First-principles data

Crystal, Symmetry, Theory, Result
antiperovskite Gd3AlC, -, r2SCAN, "ε″ (interband, 3 eV) 12; ε″ (interband, 5 eV) 6.9"
orthorhombic LuMnGe2, Cmmm, r2SCAN, calculated band gap 0.0 eV
hexagonal NbAs, P-6m2, r2SCAN, unscreened free-carrier plasma energy ħω_p 1.97 eV; smallest principal value of unscreened ħω_p 1.70 eV; lowest plasmon frequency 20.51 eV; total solar absorptance of an opaque surface 49 %; luminous transmittance of a 10 nm thick film 22 %; spectral width of the hyperbolic regime 0.00 eV
YZnAsO, R-3m, r2SCAN, magnitude of C_Q(O) 1.40 MHz; highest NQR transition frequency for O 0.419 MHz
rhombohedral Pd12Cu6Ga, R-3, r2SCAN, cell volume per atom 14 Å³ per atom
cubic SrZrF6, Fm-3m, r2SCAN, electron band mass 5.10 m0
triclinic P2N7H12Br, P-1, r2SCAN+rVV10, V_zz(Br) -2.40 ×10²¹ V/m²; EFG asymmetry (Br) 0.93; magnitude of C_Q(Br) 17.9 MHz; highest NQR transition frequency for Br 10.2 MHz
orthorhombic Sr10Si10O, Immm, r2SCAN, Sr 4d partial density of states at the Fermi level per eV per Sr atom 0.31; Si 3p partial density of states at the Fermi level per eV per Si atom 0.21; O 2p partial density of states at the Fermi level per eV per O atom 0.023